| Crystal | Space group | Case | Functional | Cluster-expansion antisite content at 1000 K based on a machine-learning force field [%] | Cluster-expansion ordering energy based on a machine-learned interatomic potential [meV atom⁻¹] |
|---|---|---|---|---|---|
| Heusler Co2HfSn | Fm-3m | pair: Hf Sn | PET-OMATPES, in a cluster expansion on structures that the potential relaxed and DFT didn't | 0.0 | 196 |